Calculated properties

Q: What does r²SCAN give for vacancy-mediated gold diffusion in WSi2 (space group I4/mmm, No. 139) (occupying the Si lattice site, associated with a missing Si atom) (remark: this method missed its lab check; may not be converged with the cell's size)?
A: The extrinsic diffusion activation energy (fixed vacancy concentration) is 0.96 eV.

Task: estimate the PBEsol on r²SCAN geometries result for vacancy-mediated titanium diffusion in Ta2N (space group P-31m, No. 162) (occupying the Ta lattice site, associated with a missing Ta atom) (remark: the same calculation in r2SCAN missed its lab check).
Answer: extrinsic diffusion activation energy (fixed vacancy concentration) 3.56 eV